First-principles data

According to WC, the (100) surface plane of GaIn2NAs2 (#44) (5.9 Å thick layer) has an electron affinity of 4.15 eV.

At the r²SCAN level, the (0001) surface of β-Sn3N4 (P63/m) (8.7 Å film) shows an electron affinity of 5.58 eV.

At the rev-vdW-DF2 level, a two-dimensional crystal of PbSe (#63) (2L) shows an electron affinity of 3.56 eV. In the lab, PbSe (Fm-3m) shows an electron affinity of 4.2 eV.

At the GGA-PBEsol level, the (110) surface plane of Li3Cl2I (#139) (13.7 Å thick layer) shows an electron affinity of 1.50 eV.